Relaxed structures from a DFT study of Cu on Ga's site at the Ga core of the 30° Shockley partial in GaSb (F-43m)

They can include metastable forms and reference structures, such as a clean host or a free molecule. Learned potentials proposed many of the starting structures, and made any amorphous part.

The defect in the dipole's cell (CuGa287Sb288, charge +2), relaxed in r2SCAN:
576
Lattice="23.1983 -21.2788 1.0439 21.9976 21.2788 -0.9209 0 0 17.3492" pbc="T T T"
Sb 13.515 10.165 -0.374
Ga 16.038 11.045 -0.251
Ga 31.077 11.061 -0.307
Sb 18.606 6.633 -0.186
Ga 28.62 7.52 -0.196
Sb 21.084 10.166 -0.175
Sb 28.589 10.166 -0.215
Ga 23.589 11.048 -0.166
Sb 16.062 13.713 -0.243
Ga 18.584 14.594 -0.162
Ga 26.088 14.589 -0.169
Ga 18.676 3.98 -0.106
Ga 26.197 3.973 -0.067
Sb 26.132 6.625 -0.139
Ga 21.114 7.511 -0.147
Sb 23.588 13.703 -0.143
Sb 26.115 17.243 -0.1
Sb 18.645 17.257 -0.093
Ga 21.169 18.154 -0.054
Sb 23.71 3.084 -0.045
Sb 28.866 -0.462 0.138
Sb 21.363 -0.448 0.101
Ga 16.467 0.447 0.076
Ga 23.857 0.434 0.098
Sb 19.011 -3.98 0.237
Ga 21.506 -3.099 0.213
Sb 14.022 -0.484 0.158
Sb 26.551 -3.997 0.264
Ga 14.039 -3.145 0.307
Ga 29.059 -3.116 0.311
Sb 31.686 -7.531 0.456
Ga 11.609 -6.823 0.496
Sb 11.627 -4.211 0.505
Sb 34.211 -3.928 0.466
Sb 9.08 -7.585 0.64
Ga 34.205 -6.613 0.564
Ga 6.604 -3.131 0.764
Ga 36.764 -3.127 0.845
Sb 6.644 -0.455 0.919
Ga 4.207 0.478 1.021
Sb 37.073 -0.451 1.099
Sb 44.544 -0.454 1.142
Ga 42.057 0.454 1.172
Sb 4.565 3.116 1.289
Ga 7.123 3.979 1.369
Ga 37.37 4.092 1.518
Sb 7.178 6.639 1.48
Sb 37.366 6.724 1.614
Ga 34.824 0.719 1.659
Ga 9.716 7.481 1.702
Sb 12.362 3.038 1.837
Sb 34.856 3.313 1.765
Ga 32.349 7.591 1.838
Ga 12.253 11.067 1.771
Sb 14.813 6.625 1.875
Sb 17.31 10.169 1.93
Sb 32.34 10.224 1.851
Sb 10.362 -0.674 2
Ga 14.869 3.967 1.962
Ga 29.925 4.006 2.017
Sb 22.375 6.625 2.033
Sb 29.881 6.655 1.972
Ga 17.329 7.509 1.965
Ga 24.873 7.507 2.026
Sb 24.84 10.16 2.001
Ga 19.824 11.049 1.988
Ga 27.336 11.042 1.962
Sb 19.837 13.708 2.008
Sb 27.328 13.691 1.982
Ga 22.347 14.594 2.033
Sb 19.948 3.089 2.089
Sb 27.458 3.088 2.113
Ga 22.446 3.972 2.109
Sb 22.397 17.251 2.105
Ga 24.905 18.149 2.094
Sb 20.257 -18.164 2.333
Ga 22.768 -17.264 2.319
Sb 25.13 -0.458 2.284
Sb 32.593 -0.455 2.307
Sb 17.623 -0.449 2.304
Ga 12.734 0.432 2.269
Ga 20.113 0.443 2.269
Ga 27.612 0.438 2.277
Sb 22.833 -14.609 2.412
Ga 25.347 -13.727 2.434
Sb 22.773 -3.987 2.393
Ga 17.761 -3.1 2.406
Ga 25.275 -3.11 2.41
Ga 17.866 -13.689 2.463
Sb 25.37 -11.069 2.475
Sb 17.859 -11.044 2.507
Ga 20.359 -10.168 2.467
Ga 27.886 -10.195 2.53
Sb 20.332 -7.517 2.459
Sb 27.879 -7.533 2.512
Ga 15.318 -6.653 2.534
Ga 22.834 -6.64 2.453
Sb 15.278 -4.002 2.485
Sb 30.362 -3.992 2.518
Ga 30.398 -6.659 2.599
Ga 10.334 -3.262 2.61
Ga 32.888 -3.111 2.587
Sb 32.938 -11.119 2.701
Ga 12.848 -10.2 2.656
Sb 12.835 -7.564 2.691
Sb 35.47 -7.531 2.764
Ga 7.823 -6.713 2.822
Sb 7.838 -4.071 2.878
Ga 38 -6.678 2.961
Sb 38.048 -4.007 3.02
Ga 8.101 0.448 2.984
Ga 40.59 -3.13 3.123
Sb 3.039 -0.462 3.19
Ga 0.568 0.457 3.231
Sb 40.79 -0.458 3.326
Ga 38.335 0.514 3.309
Sb 8.431 3.06 3.526
Sb 38.533 3.155 3.67
Ga 36.126 7.567 3.816
Ga 11 3.872 3.929
Sb 10.994 6.561 3.903
Ga 33.584 4.106 3.977
Sb 33.618 6.736 3.984
Ga 13.515 7.482 4.018
Sb 13.516 10.161 3.965
Ga 31.083 11.077 4.033
Ga 28.622 7.527 4.143
Sb 28.594 10.176 4.124
Ga 16.038 11.043 4.086
Sb 16.06 13.712 4.097
Sb 16.156 3.086 4.175
Sb 31.165 3.127 4.211
Ga 18.669 3.97 4.234
Sb 18.6 6.626 4.152
Sb 26.135 6.63 4.199
Ga 21.109 7.509 4.191
Sb 21.084 10.165 4.161
Ga 23.59 11.049 4.171
Sb 23.599 13.707 4.192
Ga 18.581 14.59 4.176
Ga 26.102 14.595 4.167
Sb 18.635 17.252 4.246
Sb 26.15 17.254 4.235
Sb 23.717 3.086 4.292
Ga 26.202 3.979 4.271
Ga 21.157 18.149 4.284
Sb 21.398 -0.452 4.435
Ga 16.303 0.443 4.441
Ga 23.881 0.437 4.436
Sb 23.999 -18.163 4.478
Ga 19.046 -17.251 4.524
Ga 26.523 -17.265 4.508
Sb 13.799 -0.477 4.549
Sb 28.887 -0.464 4.471
Ga 31.351 0.494 4.461
Sb 19.087 -14.597 4.618
Sb 26.594 -14.61 4.606
Ga 21.592 -13.714 4.59
Sb 21.603 -11.059 4.632
Ga 24.112 -10.181 4.639
Sb 24.095 -7.524 4.63
Ga 19.079 -6.642 4.63
Sb 19.023 -3.991 4.573
Sb 26.554 -3.994 4.6
Ga 14.012 -3.124 4.647
Ga 21.514 -3.103 4.552
Ga 29.119 -13.738 4.682
Sb 29.152 -11.074 4.713
Ga 16.609 -10.177 4.689
Sb 16.584 -7.529 4.687
Ga 26.607 -6.653 4.666
Ga 29.068 -3.121 4.655
Sb 14.119 -11.08 4.782
Ga 31.678 -10.207 4.842
Sb 31.687 -7.529 4.796
Ga 11.545 -6.641 4.845
Sb 34.223 -3.931 4.824
Ga 34.209 -6.623 4.903
Sb 11.522 -3.974 4.858
Sb 9.068 -7.56 4.981
Ga 6.664 -3.147 5.095
Ga 36.78 -3.14 5.193
Sb 6.903 -0.481 5.2
Ga 4.401 0.449 5.316
Sb 37.085 -0.462 5.466
Sb 44.496 -0.46 5.489
Ga 42.026 0.462 5.53
Sb 4.591 3.105 5.616
Ga 7.136 3.972 5.688
Sb 7.189 6.635 5.805
Ga 37.377 4.107 5.89
Sb 37.37 6.735 5.974
Ga 9.722 7.481 6.032
Ga 34.856 0.717 6.088
Sb 34.871 3.309 6.149
Ga 12.254 11.068 6.108
Sb 12.325 3.019 6.194
Sb 14.8 6.609 6.219
Ga 32.356 7.571 6.176
Sb 32.343 10.209 6.179
Ga 14.85 3.944 6.307
Sb 29.88 6.653 6.31
Ga 17.321 7.498 6.302
Sb 17.307 10.16 6.265
Sb 24.837 10.158 6.339
Ga 19.822 11.045 6.324
Ga 27.333 11.038 6.301
Sb 19.838 13.705 6.343
Sb 27.321 13.686 6.327
Sb 19.952 3.09 6.424
Ga 22.449 3.973 6.445
Ga 29.92 4.006 6.385
Sb 22.375 6.625 6.369
Ga 24.873 7.507 6.365
Ga 22.349 14.594 6.366
Sb 22.402 17.252 6.434
Ga 24.91 18.156 6.419
Sb 27.455 3.085 6.454
Sb 17.649 -0.455 6.579
Sb 25.139 -0.457 6.627
Ga 20.129 0.442 6.572
Ga 27.628 0.437 6.624
Sb 20.254 -18.16 6.677
Ga 22.767 -17.26 6.658
Sb 22.778 -3.986 6.734
Ga 17.76 -3.106 6.729
Sb 32.615 -0.456 6.683
Sb 22.829 -14.606 6.751
Ga 17.873 -13.687 6.807
Ga 25.342 -13.719 6.773
Sb 25.368 -11.063 6.812
Ga 20.361 -10.167 6.808
Sb 20.333 -7.516 6.803
Ga 22.836 -6.639 6.793
Sb 15.278 -4.01 6.803
Ga 25.281 -3.11 6.751
Ga 12.574 0.417 6.768
Sb 17.86 -11.042 6.851
Ga 27.886 -10.192 6.87
Sb 27.881 -7.531 6.852
Ga 15.322 -6.661 6.857
Ga 30.401 -6.661 6.941
Sb 30.363 -3.993 6.863
Ga 32.889 -3.121 6.944
Sb 32.94 -11.117 7.037
Ga 12.85 -10.215 6.95
Sb 12.838 -7.577 6.951
Sb 35.471 -7.53 7.107
Ga 10.305 -3.257 7.136
Ga 7.814 -6.719 7.174
Ga 38.001 -6.679 7.303
Sb 7.815 -4.082 7.255
Sb 38.052 -4.009 7.373
Ga 40.594 -3.132 7.468
Sb 3.082 -0.452 7.455
Ga 0.603 0.458 7.519
Ga 7.935 0.475 7.486
Sb 10.29 -0.667 7.748
Sb 40.784 -0.461 7.684
Ga 38.328 0.512 7.7
Sb 8.393 3.084 7.881
Sb 38.539 3.151 8.028
Sb 10.984 6.569 8.245
Ga 36.119 7.599 8.171
Ga 10.978 3.885 8.277
Sb 33.619 6.74 8.334
Sb 13.515 10.164 8.303
Ga 33.591 4.109 8.364
Ga 13.509 7.486 8.356
Ga 16.04 11.039 8.42
Ga 31.077 11.058 8.364
Sb 16.066 13.705 8.433
Sb 16.174 3.082 8.511
Sb 18.605 6.633 8.489
Sb 26.131 6.623 8.537
Ga 21.113 7.512 8.528
Ga 28.62 7.516 8.488
Sb 21.083 10.167 8.499
Sb 28.589 10.163 8.46
Ga 23.587 11.048 8.509
Sb 23.587 13.704 8.531
Ga 18.586 14.59 8.512
Ga 26.087 14.589 8.505
Sb 23.712 3.083 8.63
Sb 31.17 3.127 8.566
Ga 18.675 3.981 8.568
Ga 26.199 3.972 8.616
Sb 26.114 17.244 8.574
Sb 18.649 17.252 8.585
Ga 21.173 18.153 8.618
Sb 24.005 -18.162 8.81
Ga 26.53 -17.268 8.834
Sb 14.02 -0.485 8.833
Sb 28.899 -0.463 8.816
Sb 21.366 -0.448 8.776
Ga 16.464 0.446 8.751
Ga 23.862 0.433 8.776
Ga 31.361 0.493 8.842
Ga 19.05 -17.251 8.872
Sb 26.598 -14.612 8.934
Ga 21.594 -13.715 8.931
Sb 19.011 -3.983 8.91
Sb 26.559 -3.993 8.941
Ga 21.506 -3.1 8.888
Sb 19.089 -14.597 8.962
Ga 29.126 -13.748 9.013
Sb 21.607 -11.06 8.971
Sb 29.154 -11.081 9.049
Ga 16.601 -10.169 9.03
Ga 24.114 -10.18 8.979
Sb 16.572 -7.521 9.027
Sb 24.099 -7.524 8.968
Ga 26.609 -6.651 9.006
Ga 19.069 -6.635 8.969
Ga 14.038 -3.146 8.981
Ga 29.073 -3.119 9.005
Sb 14.099 -11.038 9.124
Sb 31.688 -7.529 9.138
Ga 31.679 -10.208 9.18
Ga 11.607 -6.824 9.169
Ga 34.209 -6.62 9.246
Sb 11.626 -4.212 9.179
Sb 34.224 -3.928 9.176
Sb 9.079 -7.587 9.311
Ga 6.602 -3.129 9.438
Ga 36.782 -3.129 9.543
Sb 6.642 -0.454 9.592
Ga 4.205 0.479 9.693
Sb 44.563 -0.456 9.809
Sb 37.093 -0.46 9.851
Ga 42.086 0.458 9.86
Sb 4.564 3.116 9.962
Ga 7.122 3.979 10.043
Ga 37.375 4.096 10.249
Sb 7.178 6.639 10.155
Sb 37.371 6.728 10.311
Ga 9.715 7.481 10.377
Ga 12.251 11.072 10.447
Ga 34.874 0.717 10.537
Sb 12.362 3.038 10.512
Sb 34.869 3.316 10.53
Ga 32.352 7.587 10.522
Sb 32.34 10.221 10.517
Ga 14.869 3.967 10.636
Sb 14.812 6.626 10.55
Ga 17.329 7.51 10.64
Sb 17.309 10.169 10.606
Ga 27.335 11.043 10.636
Sb 10.361 -0.674 10.674
Ga 29.929 3.998 10.749
Sb 22.374 6.626 10.707
Sb 29.884 6.649 10.652
Ga 24.873 7.508 10.703
Sb 24.839 10.16 10.675
Ga 19.823 11.049 10.663
Sb 19.836 13.708 10.685
Sb 27.327 13.692 10.656
Ga 22.346 14.594 10.708
Sb 19.948 3.09 10.762
Sb 27.46 3.084 10.794
Ga 22.446 3.973 10.784
Sb 22.396 17.251 10.781
Ga 24.904 18.15 10.769
Ga 12.733 0.432 10.943
Ga 20.112 0.443 10.941
Sb 20.261 -18.16 11.022
Ga 22.77 -17.262 10.995
Sb 25.147 -0.456 10.955
Sb 17.623 -0.449 10.977
Ga 27.636 0.435 10.97
Sb 22.835 -14.607 11.089
Ga 17.869 -13.686 11.149
Ga 25.348 -13.726 11.109
Sb 25.371 -11.067 11.15
Ga 20.361 -10.166 11.143
Sb 20.334 -7.516 11.133
Ga 22.835 -6.638 11.127
Sb 22.776 -3.985 11.066
Ga 17.761 -3.1 11.079
Ga 25.277 -3.109 11.087
Sb 32.61 -0.448 11.06
Sb 17.86 -11.042 11.184
Ga 27.887 -10.193 11.206
Sb 27.881 -7.532 11.189
Ga 15.318 -6.654 11.208
Sb 15.277 -4.002 11.158
Sb 30.371 -3.989 11.209
Ga 12.848 -10.202 11.33
Ga 30.399 -6.656 11.282
Ga 10.332 -3.262 11.284
Ga 32.9 -3.111 11.305
Sb 32.938 -11.118 11.377
Sb 12.835 -7.565 11.363
Sb 35.469 -7.527 11.45
Ga 7.821 -6.712 11.494
Ga 38.004 -6.684 11.634
Sb 7.836 -4.07 11.551
Sb 38.058 -4.023 11.709
Ga 8.098 0.448 11.659
Ga 40.595 -3.131 11.799
Sb 3.043 -0.461 11.863
Ga 0.573 0.457 11.908
Sb 40.83 -0.464 11.998
Ga 38.379 0.477 12.085
Sb 8.43 3.06 12.201
Sb 38.533 3.142 12.39
Ga 36.118 7.579 12.508
Ga 10.999 3.872 12.603
Sb 10.994 6.561 12.578
Sb 13.516 10.162 12.64
Sb 33.612 6.749 12.666
Ga 13.514 7.484 12.693
Ga 31.083 11.079 12.702
Sb 16.156 3.086 12.849
Ga 33.612 4.13 12.764
Sb 18.6 6.628 12.827
Ga 28.624 7.528 12.822
Sb 21.083 10.167 12.837
Sb 28.594 10.177 12.796
Ga 16.037 11.045 12.762
Ga 23.59 11.05 12.846
Sb 16.059 13.711 12.775
Ga 26.102 14.596 12.842
Sb 31.194 3.106 12.906
Ga 18.669 3.972 12.909
Sb 26.137 6.629 12.873
Ga 21.109 7.51 12.866
Sb 23.598 13.708 12.868
Ga 18.579 14.591 12.852
Sb 18.634 17.251 12.924
Sb 26.149 17.254 12.91
Sb 23.716 3.087 12.966
Ga 26.203 3.977 12.952
Ga 21.155 18.148 12.96
Sb 21.401 -0.45 13.104
Ga 16.303 0.443 13.115
Ga 23.883 0.438 13.104
Sb 24 -18.163 13.154
Ga 26.523 -17.265 13.183
Ga 19.029 -17.25 13.21
Sb 19.024 -3.988 13.246
Ga 21.516 -3.102 13.225
Sb 13.799 -0.476 13.223
Sb 28.913 -0.454 13.159
Sb 19.091 -14.595 13.3
Sb 26.594 -14.61 13.281
Ga 21.593 -13.713 13.266
Sb 21.605 -11.057 13.308
Ga 24.112 -10.18 13.314
Sb 24.094 -7.524 13.304
Ga 26.605 -6.652 13.342
Ga 19.081 -6.639 13.304
Sb 26.553 -3.993 13.274
Ga 14.012 -3.123 13.321
Ga 29.062 -3.111 13.34
Ga 31.399 0.466 13.269
Ga 29.119 -13.737 13.356
Sb 29.152 -11.074 13.388
Ga 16.609 -10.17 13.366
Sb 16.586 -7.524 13.361
Sb 14.12 -11.07 13.457
Ga 31.678 -10.202 13.518
Sb 31.69 -7.526 13.475
Ga 11.545 -6.64 13.517
Sb 11.522 -3.973 13.531
Sb 34.245 -3.907 13.531
Ga 34.203 -6.59 13.581
Sb 9.068 -7.559 13.65
Ga 6.663 -3.148 13.77
Ga 36.816 -3.055 13.856
Sb 6.901 -0.481 13.876
Ga 4.398 0.449 13.994
Sb 36.938 -0.409 14.083
Sb 44.509 -0.462 14.168
Ga 42.041 0.453 14.212
Sb 4.59 3.105 14.291
Ga 7.135 3.972 14.363
Sb 7.188 6.635 14.48
Ga 37.3 4.131 14.576
Sb 37.378 6.751 14.653
Ga 9.721 7.483 14.707
Cu 34.862 0.726 14.772
Sb 34.881 3.185 14.822
Ga 12.253 11.075 14.781
Sb 12.325 3.02 14.868
Sb 14.801 6.61 14.893
Ga 32.351 7.594 14.85
Sb 17.306 10.162 14.943
Sb 32.339 10.226 14.853
Ga 14.851 3.944 14.982
Sb 22.376 6.626 15.043
Sb 29.883 6.652 14.983
Ga 17.32 7.501 14.979
Ga 24.874 7.507 15.038
Sb 24.838 10.159 15.013
Ga 19.821 11.046 15
Ga 27.334 11.04 14.975
Sb 19.837 13.707 15.019
Sb 27.322 13.687 15.001
Ga 22.348 14.594 15.042
Sb 19.952 3.091 15.098
Sb 27.459 3.087 15.128
Ga 22.448 3.974 15.118
Ga 29.93 4.001 15.057
Sb 22.4 17.252 15.111
Ga 24.909 18.156 15.095
Ga 20.132 0.443 15.244
Ga 22.763 -17.262 15.334
Sb 17.651 -0.454 15.252
Sb 25.129 -0.456 15.297
Ga 27.614 0.435 15.29
Sb 20.256 -18.164 15.352
Sb 22.829 -14.609 15.426
Ga 25.339 -13.723 15.448
Sb 22.776 -3.984 15.408
Ga 17.762 -3.104 15.403
Ga 25.277 -3.108 15.423
Sb 32.768 -0.403 15.408
Ga 12.576 0.418 15.443
Ga 17.872 -13.672 15.483
Sb 25.365 -11.068 15.487
Sb 17.866 -11.031 15.526
Ga 20.364 -10.159 15.483
Ga 27.88 -10.197 15.544
Sb 20.335 -7.511 15.477
Sb 27.873 -7.539 15.526
Ga 15.323 -6.656 15.532
Ga 22.836 -6.637 15.467
Sb 15.28 -4.006 15.478
Sb 30.357 -4.004 15.533
Ga 12.848 -10.206 15.625
Sb 12.839 -7.57 15.626
Ga 30.387 -6.662 15.613
Ga 32.845 -3.041 15.605
Sb 32.941 -11.117 15.711
Sb 35.469 -7.525 15.776
Ga 7.816 -6.721 15.848
Ga 10.306 -3.257 15.811
Sb 7.816 -4.084 15.929
Ga 37.997 -6.666 15.976
Sb 38.05 -4.001 16.032
Ga 40.587 -3.123 16.142
Sb 3.081 -0.453 16.136
Ga 0.6 0.456 16.203
Ga 7.936 0.474 16.162
Ga 38.283 0.479 16.239
Sb 40.761 -0.454 16.348
Sb 10.291 -0.667 16.423
Sb 8.393 3.083 16.556
Sb 38.529 3.125 16.663
Ga 36.107 7.616 16.832
Ga 33.613 4.139 16.919
Sb 10.984 6.57 16.919
Ga 10.978 3.885 16.952
Sb 33.609 6.762 17.005
Ga 13.509 7.487 17.03
Sb 16.175 3.082 17.186
Sb 31.197 3.121 17.221
Ga 31.327 0.462 17.41
Sb 24.005 -18.164 17.484
Ga 19.028 -17.259 17.537
Ga 26.53 -17.269 17.51
Sb 19.087 -14.603 17.63
Sb 26.597 -14.613 17.609
Ga 21.589 -13.718 17.604
Sb 21.605 -11.062 17.645
Sb 24.094 -7.527 17.643
Ga 19.07 -6.632 17.643
Ga 29.125 -13.748 17.688
Sb 29.153 -11.082 17.722
Ga 16.602 -10.162 17.703
Ga 24.111 -10.183 17.654
Sb 16.573 -7.516 17.702
Ga 26.603 -6.654 17.678
Sb 14.099 -11.026 17.799
Ga 31.677 -10.208 17.853
